Relaxed structures from a DFT study of these cases:
- P on Si's site with added H near the interface of Si4O5N2 on Si(001)
- P on Si's site near the interface of Si4O5N2 on Si(001)

They can include metastable forms and reference structures, such as a clean host or a free molecule. Learned potentials proposed many of the starting structures, and made any amorphous part.

A periodic cell (H7N22O54PSi153, charge +2), relaxed in r2SCAN:
237
Lattice="11.5491 0 0 0 11.5491 0 -0.5436 -0.5228 28.8671" pbc="T T T"
O 10.926 7.288 0.162
O 0.412 11.349 0.293
O 3.321 11.328 0.324
Si 10.318 11.418 0.482
Si 2.204 3.555 0.64
Si 9.31 3.843 0.555
O 5.163 6.023 0.587
Si 4.586 7.535 0.645
Si 4.963 11.253 0.608
Si 5.204 3.276 0.809
Si 9.48 7.446 0.99
Si 2.284 7.585 0.993
Si 1.861 11.35 1.107
Si 9.584 1.789 1.801
O 5.55 8.064 1.854
Si 9.569 9.58 1.94
Si 5.485 5.228 2.021
Si 1.803 5.526 2.004
Si 5.5 1.454 2.127
Si 1.851 1.825 2.221
Si 9.394 5.513 2.215
Si 5.548 9.663 2.269
Si 1.832 9.417 2.36
Si 7.604 1.719 3.24
Si 11.375 1.856 3.407
Si 7.404 5.599 3.397
Si 11.418 5.555 3.41
Si 7.635 9.654 3.363
Si 3.659 5.556 3.485
Si 11.353 9.456 3.494
Si 3.708 1.722 3.617
Si 3.7 9.57 3.721
Si 7.519 3.644 4.71
Si 7.524 7.61 4.669
Si 7.606 -0.065 4.793
Si 11.398 3.706 4.85
Si 3.714 7.512 4.844
Si 11.364 7.498 4.787
Si 11.384 11.44 4.776
Si 3.709 3.687 4.898
Si 3.651 11.446 5.039
Si 9.431 3.693 6.145
Si 9.422 7.531 6.116
Si 5.664 7.557 6.138
Si 5.676 -0.105 6.188
Si 9.494 -0.105 6.176
Si 1.767 3.681 6.234
Si 5.661 3.653 6.183
Si 1.749 7.533 6.151
Si 1.686 11.43 6.257
Si 5.716 5.622 7.492
Si 9.441 5.625 7.513
Si 1.713 9.447 7.527
Si 5.685 9.486 7.494
Si 9.467 9.477 7.487
Si 1.725 1.78 7.611
Si 5.636 1.766 7.586
Si 9.46 1.791 7.557
Si 1.747 5.652 7.563
Si 3.756 5.583 8.828
Si 3.708 9.551 8.793
Si 3.681 1.755 8.907
Si 7.544 1.757 8.932
Si 11.362 1.78 8.95
Si 7.564 5.609 8.931
Si 11.361 5.611 8.921
Si 7.568 9.505 8.896
Si 11.365 9.505 8.904
P 3.981 7.604 10.01
Si 7.561 7.576 10.23
Si 11.3 7.585 10.238
Si -0.187 -0.15 10.314
Si 3.668 -0.167 10.303
Si 7.53 -0.155 10.316
Si -0.189 3.689 10.295
Si 3.693 3.681 10.28
Si 7.526 3.674 10.27
H 2.762 7.577 10.853
Si 9.427 3.638 11.623
Si 1.754 3.654 11.626
Si 5.608 3.669 11.63
Si 5.654 7.643 11.617
Si 1.748 -0.163 11.68
Si 5.575 -0.151 11.663
Si 9.448 -0.148 11.69
Si 9.425 7.604 11.671
Si 1.323 7.558 11.961
Si 5.49 5.674 12.841
Si 9.444 5.601 12.855
Si 5.556 1.757 13.033
Si 1.713 5.525 13.036
Si 1.744 1.758 13.069
Si 9.431 1.763 13.068
Si 1.769 9.524 13.149
Si 5.582 9.538 13.109
Si 9.416 9.509 13.089
Si 7.473 5.796 14.048
Si 11.268 5.431 14.3
Si 3.673 5.688 14.337
Si -0.195 1.711 14.447
Si 7.47 1.73 14.397
Si 3.665 1.812 14.449
Si -0.216 9.425 14.451
Si 7.525 9.627 14.532
Si 3.702 9.452 14.561
Si 7.295 3.87 15.29
Si -0.153 7.363 15.56
Si 7.504 7.554 15.608
Si -0.201 -0.218 15.837
Si 3.721 -0.096 15.835
Si 3.592 3.808 15.761
Si -0.289 3.595 15.871
Si 3.715 7.474 15.909
Si 7.599 -0.008 16.072
Si 9.035 3.862 16.762
Si 5.602 4.447 16.82
Si 9.458 7.082 16.805
H 1.721 1.668 17.034
Si 5.766 6.798 16.979
Si 1.659 6.88 16.959
Si 1.735 0.169 17.052
Si 1.682 4.371 17.09
Si 5.564 -0.046 17.337
N 9.265 5.425 17.424
Si 9.659 -0.039 17.507
O 8.268 2.746 17.76
O 1.345 7.857 18.239
O 5.346 10.1 18.213
N 5.63 1.341 18.437
O 6.024 3.949 18.355
N 9.754 7.629 18.43
O 10.224 1.121 18.543
O 6.276 6.968 18.524
O 9.452 10.223 18.465
Si 6.881 2.59 18.621
O 1.976 3.694 18.554
Si 9.688 5.998 18.968
Si 1.833 -0.061 19.393
Si 9.368 8.931 19.445
O 11.128 5.439 19.456
N 3.55 -0.112 19.621
O 3.4 8.658 19.56
Si 4.415 9.929 19.568
Si 1.792 8.372 19.707
Si 4.526 1.314 19.813
Si 7.125 7.05 19.915
N 1.033 1.48 19.959
Si 1.914 3.03 20.046
N 7.782 8.655 20.029
Si 10.854 1.322 20.054
O 7.4 2.308 20.112
N 8.471 5.909 20.136
N 1.172 9.986 20.071
N 3.475 2.519 20.58
O 1.346 7.093 20.681
O 7.546 -0.308 20.804
Si 0.433 5.693 20.826
O 10.36 9.021 20.774
O 5.399 9.696 20.823
O 10.586 -0.013 20.914
O 10.134 2.506 20.896
O 1.313 4.287 20.974
H 6.121 6.817 20.951
Si 7.004 9.74 21.087
Si 7.044 1.177 21.248
Si -0.118 10.191 21.202
N 5.362 1.155 21.354
Si 9.005 5.639 21.749
N 10.741 5.863 22.032
H 2.895 0.526 22.098
Si 3.876 1.614 22.093
O 8.609 4.151 22.238
Si 9.248 2.671 22.274
O 7.997 1.643 22.463
O 8.095 6.703 22.557
O 7.314 9.277 22.618
O 0.532 10.377 22.682
Si 7.229 7.82 23.331
O 5.644 7.429 23.37
O 10.187 2.448 23.557
O 3.949 2.054 23.658
Si 10.963 6.162 23.722
H 1.228 4.693 23.752
O 10.809 7.747 24.07
Si 1.014 10.894 24.173
H 7.076 4.379 24.338
N 0.866 5.46 24.305
O 3.232 8.101 24.337
O 2.526 -0.071 24.372
O 9.647 5.535 24.456
O 0.068 0.564 24.634
Si 4.709 7.516 24.688
Si 3.587 1.037 24.922
Si 10.497 1.676 24.939
N 7.842 7.749 24.928
N 0.884 9.489 25.133
N 7.111 4.954 25.169
Si 8.387 6.084 25.319
Si 10.911 8.758 25.342
O 4.926 0.275 25.419
O 4.6 6.033 25.377
O 9.796 9.921 25.424
Si 2.202 8.506 25.545
O 9.215 0.933 25.597
N 5.386 8.623 25.822
O 11.012 2.798 25.969
Si 1.357 5.551 25.959
Si 7.067 8.835 26.038
N 7.283 10.556 26.021
O 3.035 1.944 26.144
Si 5.735 5.15 26.163
O 1.815 7.079 26.214
Si 8.909 11.024 26.23
O 2.481 4.468 26.392
Si 5.947 -0.075 26.645
O 10.882 7.92 26.721
O 2.963 9.377 26.666
N 5.103 3.674 26.791
N 8.875 6.153 26.946
Si 3.409 3.288 27.005
N 0.015 5.26 27.009
Si 4.463 9.108 27.168
O 6.509 1.302 27.298
Si -0.387 3.622 27.34
O 6.295 6.035 27.419
Si 10.466 6.513 27.419
O 7.46 8.385 27.559
O 9.237 11.021 27.827
Si 6.09 2.754 27.913
Si 7.629 6.797 27.941
N 5.112 10.547 27.876
O 0.722 2.828 28.2
O 4.399 7.906 28.234
O 9.896 3.598 28.313
O 7.432 3.451 28.489
H 1.215 7.314 28.51
N 3.197 2.987 28.727

A periodic cell (H7N22O54PSi153), relaxed in r2SCAN:
237
Lattice="11.5491 0 0 0 11.5491 0 -0.5436 -0.5228 28.8671" pbc="T T T"
O 10.929 7.292 0.156
O 0.422 11.338 0.281
O 3.325 11.32 0.322
Si 10.329 11.412 0.49
Si 9.318 3.842 0.556
O 5.163 6.024 0.588
Si 4.967 11.253 0.623
Si 2.204 3.56 0.653
Si 4.587 7.536 0.651
Si 5.202 3.282 0.821
Si 9.488 7.448 1.001
Si 2.288 7.586 1.013
Si 1.865 11.347 1.113
Si 9.605 1.789 1.791
O 5.575 8.072 1.833
Si 5.488 5.234 2.031
Si 1.809 5.525 2.022
Si 9.576 9.58 1.955
Si 5.509 1.457 2.128
Si 1.856 1.823 2.223
Si 9.4 5.512 2.219
Si 5.557 9.663 2.282
Si 1.837 9.422 2.376
Si 7.63 1.722 3.22
Si 11.382 1.852 3.414
Si 7.412 5.6 3.406
Si 11.421 5.555 3.426
Si 7.642 9.652 3.38
Si 3.667 5.556 3.502
Si 11.359 9.452 3.512
Si 3.713 1.72 3.62
Si 3.709 9.565 3.735
Si 7.54 3.63 4.699
Si 7.518 7.607 4.692
Si 7.632 -0.046 4.783
Si 11.369 7.495 4.81
Si 11.397 11.439 4.79
Si 3.727 3.679 4.908
Si 11.409 3.7 4.86
Si 3.724 7.511 4.866
Si 3.673 11.448 5.046
Si 9.421 7.529 6.136
Si 5.716 -0.091 6.169
Si 9.504 -0.109 6.189
Si 5.695 3.644 6.17
Si 1.777 3.682 6.242
Si 9.44 3.695 6.155
Si 1.754 7.528 6.175
Si 5.665 7.556 6.174
Si 1.705 11.422 6.266
Si 5.697 5.591 7.495
Si 9.436 5.622 7.537
Si 1.724 9.45 7.549
Si 5.672 9.523 7.489
Si 9.464 9.476 7.512
Si 1.733 1.777 7.616
Si 5.64 1.766 7.581
Si 9.464 1.79 7.568
Si 1.75 5.638 7.584
Si 3.755 5.591 8.838
Si 3.722 9.535 8.797
Si 3.686 1.75 8.919
Si 7.541 1.757 8.94
Si 7.547 5.626 8.942
Si 11.362 5.631 8.938
Si 7.552 9.487 8.906
Si 11.372 9.479 8.919
Si 11.369 1.776 8.962
P 4.487 7.589 9.627
Si -0.18 -0.163 10.319
Si 3.65 -0.185 10.299
Si 7.526 -0.163 10.314
Si -0.185 3.692 10.3
Si 3.672 3.687 10.276
Si 7.52 3.68 10.27
Si -0.183 7.582 10.287
Si 7.583 7.576 10.282
H 2.831 7.524 11.075
Si 9.423 3.644 11.624
Si 5.592 3.677 11.627
Si 5.639 7.643 11.569
Si 9.478 7.606 11.641
Si 1.746 -0.184 11.704
Si 5.561 -0.16 11.659
Si 9.445 -0.155 11.69
Si 1.749 3.664 11.652
Si 1.559 7.546 11.847
Si 5.46 5.694 12.825
Si 9.44 5.613 12.853
Si 5.543 1.754 13.021
Si 1.659 5.545 13.045
Si 1.727 1.752 13.067
Si 9.423 1.762 13.063
Si 5.557 9.512 13.091
Si 9.419 9.495 13.085
Si 1.726 9.49 13.155
Si 7.452 5.793 14.024
Si 11.251 5.405 14.31
Si 3.64 5.671 14.321
Si 7.456 1.73 14.389
Si 3.653 1.809 14.444
Si -0.209 1.709 14.453
Si -0.219 9.441 14.457
Si 3.672 9.454 14.539
Si 7.508 9.616 14.504
Si 7.289 3.874 15.282
Si -0.165 7.361 15.545
Si 7.491 7.548 15.594
Si -0.226 -0.218 15.847
Si 3.71 -0.105 15.826
Si 3.582 3.803 15.758
Si 11.239 3.591 15.877
Si 3.701 7.47 15.887
Si 7.586 -0.018 16.059
Si 9.026 3.859 16.756
Si 5.589 4.446 16.811
Si 9.449 7.083 16.787
Si 1.649 6.876 16.939
Si 1.722 0.174 17.039
Si 5.749 6.797 16.961
H 1.718 1.673 17.053
Si 1.67 4.365 17.078
Si 5.551 -0.046 17.322
N 9.249 5.426 17.424
Si 9.643 -0.031 17.501
O 8.257 2.751 17.77
O 1.341 7.845 18.238
O 5.338 10.107 18.223
N 5.62 1.339 18.44
O 6.008 3.952 18.358
N 9.739 7.632 18.426
O 6.259 6.973 18.518
O 9.442 10.234 18.477
O 10.194 1.124 18.562
Si 6.866 2.595 18.615
O 1.964 3.706 18.562
Si 9.673 6.002 18.957
Si 1.819 -0.058 19.372
Si 9.358 8.934 19.436
O 11.11 5.439 19.46
N 3.534 -0.11 19.631
O 3.39 8.662 19.574
Si 4.403 9.934 19.567
Si 1.78 8.371 19.696
Si 4.514 1.314 19.806
Si 7.111 7.054 19.899
N 1.019 1.483 19.962
Si 1.899 3.033 20.04
N 7.772 8.658 20.029
Si 10.84 1.322 20.056
O 7.38 2.317 20.116
N 8.46 5.915 20.135
N 1.158 9.987 20.061
N 3.461 2.521 20.582
O 1.333 7.096 20.685
O 7.535 -0.304 20.812
Si 0.422 5.696 20.819
O 10.345 9.024 20.776
O 5.387 9.7 20.829
O 10.581 -0.006 20.933
O 10.124 2.507 20.908
H 6.118 6.822 20.948
O 1.301 4.29 20.981
Si 6.992 9.742 21.082
Si 7.027 1.183 21.244
Si -0.126 10.191 21.194
N 5.346 1.154 21.356
Si 8.995 5.643 21.74
N 10.731 5.865 22.032
H 2.877 0.528 22.104
Si 3.861 1.614 22.087
O 8.599 4.158 22.242
Si 9.231 2.675 22.276
O 7.978 1.65 22.465
O 8.091 6.702 22.566
O 7.304 9.279 22.617
O 0.533 10.368 22.677
Si 7.225 7.823 23.329
O 5.639 7.428 23.373
O 10.162 2.452 23.567
O 3.939 2.054 23.656
H 1.254 4.732 23.728
Si 10.956 6.165 23.717
O 10.8 7.752 24.063
Si 1.009 10.893 24.164
H 7.074 4.389 24.337
N 0.862 5.468 24.301
O 3.229 8.1 24.338
O 2.518 -0.068 24.376
O 9.646 5.54 24.464
O 0.058 0.562 24.618
Si 4.707 7.518 24.694
Si 3.583 1.041 24.923
Si 10.492 1.676 24.941
N 7.836 7.755 24.928
N 0.88 9.489 25.128
N 7.11 4.959 25.17
Si 8.384 6.092 25.323
Si 10.907 8.76 25.337
O 4.921 0.275 25.419
O 4.6 6.035 25.381
O 9.792 9.923 25.419
Si 2.199 8.509 25.546
O 9.217 0.932 25.609
N 5.381 8.627 25.824
O 11.024 2.792 25.969
Si 1.356 5.554 25.956
Si 7.062 8.838 26.042
N 7.279 10.559 26.023
O 3.034 1.95 26.144
Si 5.735 5.151 26.17
O 1.816 7.081 26.213
Si 8.908 11.021 26.239
O 2.481 4.47 26.385
Si 5.94 -0.074 26.652
O 10.883 7.919 26.713
O 2.961 9.387 26.658
N 5.102 3.677 26.793
N 8.873 6.162 26.946
Si 3.408 3.292 27.013
N 0.012 5.262 26.999
Si 4.457 9.11 27.174
O 6.5 1.305 27.296
Si -0.384 3.623 27.339
O 6.299 6.04 27.42
Si 10.465 6.515 27.419
O 7.456 8.388 27.56
O 9.242 11.004 27.829
Si 6.086 2.757 27.926
N 5.11 10.545 27.879
Si 7.632 6.801 27.953
O 0.725 2.838 28.203
O 4.381 7.895 28.221
O 9.888 3.607 28.293
O 7.437 3.447 28.486
H 1.225 7.308 28.525
N 3.196 2.992 28.728

A periodic cell (H7N22O54PSi153), relaxed in r2SCAN:
237
Lattice="11.5491 0 0 0 11.5491 0 -0.5436 -0.5228 28.8671" pbc="T T T"
O 10.91 7.274 0.163
O 0.395 11.315 0.284
O 3.307 11.285 0.31
Si 10.301 11.39 0.489
Si 2.201 3.534 0.647
Si 9.298 3.819 0.566
O 5.155 5.999 0.585
Si 4.574 7.509 0.644
Si 4.948 11.227 0.618
Si 5.2 3.26 0.819
Si 9.465 7.421 1.002
Si 2.273 7.555 1.004
Si 1.847 11.316 1.102
Si 9.555 1.754 1.801
O 5.556 8.045 1.83
Si 5.472 5.209 2.03
Si 1.791 5.494 2.014
Si 9.548 9.554 1.952
Si 5.483 1.429 2.124
Si 1.84 1.79 2.209
Si 9.374 5.487 2.225
Si 5.535 9.636 2.279
Si 1.815 9.39 2.364
Si 7.577 1.683 3.256
Si 11.359 1.808 3.385
Si 11.403 5.518 3.418
Si 7.387 5.57 3.413
Si 7.615 9.621 3.384
Si 3.646 5.527 3.496
Si 11.337 9.419 3.5
Si 3.693 1.689 3.615
Si 3.685 9.534 3.726
Si 7.489 3.611 4.726
Si 7.498 7.576 4.695
Si 11.379 3.643 4.828
Si 11.349 7.462 4.795
Si 7.574 11.445 4.818
Si 11.366 11.406 4.775
Si 3.692 3.648 4.901
Si 3.693 7.481 4.86
Si 3.636 11.414 5.04
Si 9.424 3.64 6.126
Si 9.407 7.492 6.122
Si 1.736 3.625 6.212
Si 5.63 3.634 6.208
Si 1.726 7.494 6.165
Si 5.636 7.518 6.166
Si 5.642 11.389 6.224
Si 9.477 11.409 6.181
Si 1.671 11.393 6.253
Si 1.706 5.578 7.534
Si 5.648 5.598 7.539
Si 9.432 5.563 7.487
Si 1.696 9.424 7.533
Si 9.443 9.444 7.489
Si 1.72 1.738 7.613
Si 5.622 1.732 7.596
Si 9.449 1.755 7.564
Si 5.616 9.431 7.551
Si 3.678 1.704 8.923
Si 7.534 1.723 8.948
Si 3.661 5.568 8.864
Si 7.561 5.566 8.894
Si 11.337 5.601 8.91
Si 3.64 9.456 8.875
Si 7.543 9.477 8.894
Si 11.345 9.471 8.9
Si 11.357 1.757 8.956
P 3.587 7.491 10.138
Si 7.563 7.52 10.167
Si 11.349 7.567 10.249
Si -0.179 -0.177 10.318
Si 3.679 3.643 10.276
Si -0.185 3.679 10.29
Si 7.514 3.654 10.271
Si 3.67 11.331 10.327
Si 7.522 11.355 10.334
Si 5.529 7.276 11.24
Si 1.757 3.647 11.632
Si 5.595 3.632 11.638
Si 9.427 3.643 11.614
Si 1.739 7.567 11.63
Si 9.431 7.613 11.634
Si 1.759 -0.171 11.697
Si 5.578 -0.161 11.698
Si 9.454 -0.154 11.695
H 5.655 8.486 12.488
Si 5.494 5.625 12.812
Si 9.46 5.621 12.835
Si 1.759 5.591 12.942
Si 5.566 1.743 13.039
Si 1.742 1.761 13.073
Si 9.437 1.772 13.063
Si 1.84 9.471 13.086
Si 9.443 9.508 13.099
Si 5.64 9.805 13.416
Si 7.481 5.845 14.009
Si -0.222 5.471 14.233
Si 3.68 5.718 14.309
Si -0.19 1.721 14.448
Si 7.484 1.764 14.401
Si -0.133 9.429 14.397
Si 3.669 1.842 14.45
Si 3.67 9.535 14.634
Si 7.623 9.725 14.637
Si 7.311 3.921 15.271
Si -0.124 7.383 15.531
Si 7.521 7.593 15.592
Si 3.602 3.848 15.747
Si -0.196 -0.225 15.817
Si -0.268 3.641 15.827
Si 3.69 -0.026 15.883
Si 3.727 7.503 15.892
Si 7.655 0.066 16.121
Si 9.058 3.904 16.738
Si 5.617 4.485 16.806
Si 9.481 7.12 16.774
Si 1.678 6.9 16.945
Si 5.78 6.834 16.956
Si 1.699 0.251 17.067
H 1.601 1.744 17.084
Si 1.694 4.397 17.078
Si 5.578 0.003 17.33
N 9.29 5.464 17.412
Si 9.684 0.014 17.512
O 8.297 2.807 17.773
O 1.361 7.877 18.238
O 5.369 10.15 18.226
N 5.647 1.388 18.447
O 6.041 3.992 18.353
N 9.767 7.669 18.415
O 6.285 7.009 18.513
O 9.48 10.279 18.49
O 10.262 1.165 18.562
Si 6.903 2.638 18.616
O 1.981 3.732 18.562
Si 9.704 6.04 18.947
Si 1.841 -0.018 19.389
Si 9.384 8.968 19.43
O 11.139 5.479 19.457
N 3.56 -0.071 19.629
O 3.413 8.7 19.562
Si 4.428 9.972 19.564
Si 1.805 8.406 19.695
Si 4.54 1.355 19.808
Si 7.139 7.085 19.892
N 1.053 1.521 19.996
Si 1.928 3.07 20.049
N 7.798 8.689 20.025
Si 10.878 1.356 20.069
O 7.417 2.341 20.114
N 8.488 5.945 20.123
N 1.185 10.019 20.071
N 3.49 2.559 20.591
O 1.356 7.133 20.688
O 7.559 -0.281 20.821
Si 0.446 5.732 20.82
O 10.369 9.048 20.772
O 5.408 9.729 20.827
O 10.607 0.023 20.935
O 10.151 2.537 20.916
H 6.144 6.85 20.939
O 1.33 4.33 20.983
Si 7.013 9.765 21.084
Si 7.052 1.208 21.242
Si -0.107 10.215 21.194
N 5.373 1.186 21.357
Si 9.014 5.664 21.73
N 10.748 5.885 22.029
H 2.905 0.547 22.096
Si 3.884 1.636 22.089
O 8.617 4.18 22.234
Si 9.25 2.698 22.278
O 7.996 1.675 22.467
O 8.102 6.716 22.556
O 7.311 9.287 22.618
O 0.534 10.375 22.685
Si 7.228 7.828 23.323
O 5.642 7.43 23.366
O 10.174 2.464 23.574
O 3.954 2.058 23.664
H 1.245 4.713 23.735
Si 10.961 6.162 23.72
O 10.808 7.745 24.078
Si 1.006 10.895 24.173
H 7.073 4.385 24.322
N 0.86 5.454 24.307
O 3.226 8.088 24.334
O 2.515 -0.064 24.369
O 9.646 5.536 24.456
O 0.054 0.562 24.635
Si 4.706 7.507 24.684
Si 3.582 1.039 24.92
Si 10.481 1.674 24.945
N 7.836 7.748 24.924
N 0.879 9.489 25.136
N 7.109 4.948 25.161
Si 8.383 6.083 25.315
Si 10.907 8.756 25.349
O 4.912 0.263 25.422
O 4.599 6.019 25.365
O 9.789 9.916 25.424
Si 2.196 8.5 25.541
O 9.2 0.922 25.596
N 5.377 8.608 25.822
O 10.991 2.787 25.985
Si 1.348 5.543 25.962
Si 7.057 8.824 26.04
N 7.27 10.545 26.02
O 3.026 1.944 26.14
Si 5.732 5.136 26.158
O 1.805 7.074 26.21
Si 8.896 11.013 26.234
O 2.479 4.467 26.396
Si 5.931 -0.092 26.652
O 10.876 7.915 26.727
O 2.96 9.372 26.655
N 5.098 3.663 26.788
N 8.868 6.148 26.941
Si 3.403 3.281 27.013
N 0.005 5.253 27.008
Si 4.453 9.088 27.172
O 6.491 1.287 27.298
Si -0.393 3.614 27.353
O 6.29 6.024 27.41
Si 10.457 6.506 27.424
O 7.45 8.372 27.558
O 9.224 11.003 27.826
Si 6.082 2.742 27.92
Si 7.623 6.783 27.946
N 5.104 10.523 27.88
O 0.731 2.821 28.189
O 4.371 7.871 28.217
O 9.901 3.591 28.339
O 7.44 3.432 28.464
H 1.21 7.277 28.517
N 3.196 2.972 28.727

A periodic cell (H7N22O54PSi153), relaxed in r2SCAN:
237
Lattice="11.5491 0 0 0 11.5491 0 -0.5436 -0.5228 28.8671" pbc="T T T"
O 10.906 7.281 0.169
O 0.388 11.337 0.307
O 3.298 11.306 0.327
Si 10.292 11.405 0.504
Si 9.294 3.829 0.576
O 5.147 6.01 0.596
Si 4.941 11.237 0.628
Si 2.195 3.542 0.654
Si 4.568 7.52 0.654
Si 5.194 3.269 0.828
Si 9.461 7.433 1.008
Si 2.268 7.57 1.016
Si 1.841 11.334 1.123
Si 9.549 1.771 1.823
O 5.548 8.057 1.842
Si 5.466 5.22 2.04
Si 1.786 5.507 2.022
Si 9.542 9.565 1.965
Si 5.478 1.442 2.138
Si 1.835 1.81 2.233
Si 9.369 5.501 2.234
Si 5.526 9.648 2.291
Si 1.81 9.405 2.38
Si 7.567 1.699 3.28
Si 11.351 1.834 3.412
Si 11.396 5.537 3.428
Si 7.381 5.585 3.425
Si 7.606 9.635 3.397
Si 3.641 5.54 3.508
Si 11.33 9.437 3.514
Si 3.692 1.703 3.637
Si 3.68 9.547 3.742
Si 7.478 3.634 4.749
Si 7.489 7.59 4.71
Si 11.342 7.479 4.809
Si 11.362 11.425 4.79
Si 7.567 11.457 4.837
Si 3.69 3.667 4.919
Si 11.365 3.677 4.855
Si 3.687 7.492 4.875
Si 3.635 11.425 5.06
Si 9.399 7.517 6.138
Si 1.731 3.649 6.231
Si 5.622 3.653 6.239
Si 9.405 3.675 6.163
Si 1.72 7.515 6.181
Si 5.628 7.534 6.188
Si 9.474 11.429 6.194
Si 1.667 11.404 6.27
Si 5.639 11.39 6.25
Si 9.402 5.606 7.53
Si 9.441 9.469 7.505
Si 5.617 1.741 7.61
Si 1.713 1.756 7.621
Si 9.441 1.774 7.58
Si 1.7 5.602 7.556
Si 5.634 5.62 7.576
Si 1.71 9.438 7.555
Si 5.618 9.433 7.587
Si 3.668 1.719 8.93
Si 3.635 5.579 8.898
Si 11.328 5.613 8.926
Si 3.645 9.435 8.918
Si 7.554 9.462 8.92
Si 11.348 9.48 8.903
Si 7.526 1.734 8.963
Si 11.353 1.766 8.966
Si 7.537 5.599 8.956
P 3.572 7.493 10.207
Si -0.184 -0.172 10.321
Si 7.512 -0.187 10.337
Si 3.675 3.647 10.286
Si -0.191 3.684 10.302
Si 7.503 3.663 10.29
Si 7.595 7.546 10.268
Si -0.181 7.58 10.258
Si 3.663 11.35 10.322
H 5.434 9.193 10.552
Si 5.58 7.894 11.453
Si 1.755 3.641 11.643
Si 9.423 3.644 11.627
Si 1.737 7.529 11.627
Si 9.486 7.599 11.648
Si 1.755 -0.174 11.693
Si 5.566 -0.158 11.703
Si 9.447 -0.158 11.692
Si 5.586 3.732 11.654
Si 5.493 5.83 12.744
Si 9.466 5.614 12.856
Si 5.562 1.787 13.02
Si 1.763 5.572 12.965
Si 1.744 1.747 13.075
Si 9.436 1.762 13.064
Si 1.845 9.451 13.066
Si 9.456 9.496 13.089
Si 5.659 9.559 13.193
Si 7.465 5.834 13.996
Si -0.218 5.445 14.249
Si 3.712 5.695 14.292
Si -0.189 1.708 14.448
Si 3.677 1.827 14.444
Si 7.474 1.758 14.391
Si -0.127 9.41 14.386
Si 3.732 9.473 14.556
Si 7.587 9.655 14.57
Si 7.313 3.913 15.261
Si -0.121 7.367 15.532
Si 7.53 7.562 15.598
Si 3.608 3.83 15.741
Si -0.176 -0.244 15.809
Si 3.73 -0.081 15.831
Si -0.265 3.619 15.835
Si 3.73 7.481 15.88
Si 7.636 0.023 16.078
Si 9.057 3.883 16.73
Si 5.619 4.464 16.799
Si 9.486 7.093 16.776
Si 1.684 6.885 16.938
Si 1.743 0.192 17.037
Si 5.778 6.814 16.953
H 1.704 1.689 17.052
Si 1.702 4.38 17.071
Si 5.584 -0.029 17.318
N 9.294 5.439 17.415
Si 9.684 -0.027 17.484
O 8.294 2.776 17.753
O 1.366 7.852 18.237
O 5.369 10.122 18.219
O 6.042 3.966 18.344
N 5.647 1.358 18.433
N 9.772 7.644 18.417
O 10.252 1.132 18.535
O 6.279 6.983 18.514
O 9.472 10.248 18.471
Si 6.903 2.61 18.599
O 1.986 3.716 18.556
Si 9.704 6.016 18.949
Si 1.847 -0.046 19.371
Si 9.385 8.945 19.425
O 11.136 5.453 19.463
N 3.563 -0.095 19.623
O 3.415 8.676 19.565
Si 4.43 9.947 19.559
Si 1.807 8.382 19.694
Si 4.542 1.331 19.798
Si 7.137 7.065 19.89
Si 10.873 1.332 20.041
N 1.05 1.495 19.964
Si 1.926 3.047 20.038
N 7.798 8.668 20.02
O 7.419 2.317 20.098
N 8.487 5.928 20.125
N 1.187 9.998 20.064
N 3.487 2.533 20.582
O 1.358 7.11 20.688
O 7.562 -0.302 20.811
Si 0.446 5.709 20.823
O 10.369 9.032 20.768
O 5.411 9.709 20.822
O 10.604 0.003 20.915
O 10.153 2.513 20.898
H 6.145 6.834 20.941
O 1.328 4.303 20.98
Si 7.016 9.746 21.077
Si 7.056 1.189 21.23
Si -0.106 10.201 21.187
N 5.376 1.169 21.347
Si 9.014 5.649 21.732
N 10.748 5.873 22.034
H 2.911 0.524 22.094
Si 3.887 1.616 22.081
O 8.625 4.16 22.228
Si 9.258 2.678 22.265
O 8.003 1.656 22.454
O 8.098 6.696 22.563
O 7.316 9.272 22.612
O 0.531 10.375 22.68
Si 7.228 7.817 23.324
O 5.64 7.426 23.372
O 10.179 2.449 23.564
O 3.955 2.046 23.655
H 1.253 4.723 23.741
Si 10.957 6.159 23.724
O 10.798 7.743 24.08
Si 1.004 10.891 24.17
H 7.071 4.379 24.336
N 0.856 5.455 24.315
O 3.224 8.086 24.341
O 2.513 -0.068 24.372
O 9.644 5.531 24.464
O 0.054 0.556 24.64
Si 4.705 7.508 24.691
Si 3.581 1.037 24.919
Si 10.482 1.67 24.945
N 7.833 7.746 24.928
N 0.876 9.484 25.133
N 7.107 4.947 25.171
Si 8.381 6.082 25.322
O 4.911 0.264 25.428
O 4.597 6.021 25.374
Si 10.903 8.754 25.351
O 9.787 9.915 25.438
Si 2.193 8.499 25.547
O 9.2 0.922 25.598
N 5.375 8.612 25.829
O 10.988 2.787 25.985
Si 1.345 5.545 25.97
Si 7.056 8.826 26.043
N 7.268 10.548 26.029
O 3.027 1.948 26.137
Si 5.729 5.138 26.168
O 1.805 7.074 26.22
Si 8.895 11.017 26.244
O 2.475 4.467 26.401
Si 5.928 -0.088 26.66
O 10.876 7.913 26.729
O 2.956 9.375 26.66
N 5.095 3.666 26.797
N 8.865 6.15 26.948
Si 3.4 3.282 27.017
N 0.001 5.252 27.015
Si 4.449 9.093 27.179
O 6.487 1.291 27.307
Si -0.399 3.613 27.357
O 6.288 6.027 27.42
Si 10.454 6.507 27.431
O 7.45 8.375 27.561
O 9.221 11.015 27.838
Si 6.077 2.746 27.93
N 5.096 10.53 27.888
Si 7.62 6.788 27.952
O 0.723 2.822 28.198
O 4.369 7.878 28.225
O 9.893 3.59 28.341
O 7.433 3.438 28.478
H 1.203 7.292 28.53
N 3.189 2.975 28.732
